crystal & space group & system & method & density of states N(E) averaged over approximately EF ± 0.4 eV [states/eV per atom] & spin polarization near the Fermi level [%] & maximum spin magnetic moment on a single atom [μ_B] & mean biaxial stress (tension positive) [GPa] \\
\hline
Ti6VSiC4 & P-6m2 & +3% biaxial strain in the (10-10) plane & PBEsol & 0.539 & 1.17 & 0.705 & 9.879 \\